DFT results

RPBE//r²SCAN+rVV10 gives the reaction Si3H8(g) → Si2H5* + SiH3* (dissociative adsorption) at the two atoms of one dimer (bare Ge and bare Ge) on otherwise H-covered Ge(001)-2×1 (2.56 nm² cell) (remark: r2SCAN+rVV10 missed its lab check on barriers; one fragment hasn't reached its own site; other bonds change too) a reverse barrier of 0.17 eV. r²SCAN+rVV10//rev-vdW-DF2 predicts that the elementary step H2* + I* → HI* + H* on TiN(100) with mixed N/Ti termination (remark: the same calculation in rev-vdW-DF2 missed its lab check; no saddle, and the path may rise further; the top lies below the separated reactants or products) has an energy of the proposed path's top above the separately adsorbed reactants of 1.93 eV.